Simulation summary

Formula & Symmetry & System & Theory & Remark & Result \\
\hline
Nb$_4$AlC$_3$ (niobium aluminum carbide) & P6$_3$/mmc & Fe at the Al position, 25% Fe-doped & DFT (r2SCAN) & - & near-Fermi-level density of states (DOS, window half-width ≈ 0.4 eV) 0.359 states/eV per atom; spin polarization near the Fermi level -3.81 %; total magnetic moment per cell 2.667 μ_B; maximum local spin moment 2.954 μ_B \\
In7As4Sb3 & R3 & Ge substituting for As (site 2 of 2), 1 in 8 & hybrid DFT (HSE06) & - & calculated largest gap near E$_F$ 0.202 eV; calculated E$_{gap}$ (HOMO-LUMO) 0.000 eV \\
Sc$_2$RhZn intermetallic & Fm$\bar{3}$m & neutral vacant Rh site, 32-atom supercell, referenced to the pure elements & DFT (LDA) & - & E$_f$ 2.61 eV \\
Gd$_2$BiO$_2$ (gadolinium bismuth oxide) & I4/mmm & (100) facet, 7.7 Å thick & DFT (PBEsol) & doubtful & work function 3.18 eV \\